Calculated properties

PBEsol predicts that Na2BeB2O5 (space group C2/c, #15) has a calculated bandgap of 4.83 eV.
r²SCAN+U gives Cs2FeO4 (space group Pnma, #62) a calculated bandgap of 2.26 eV.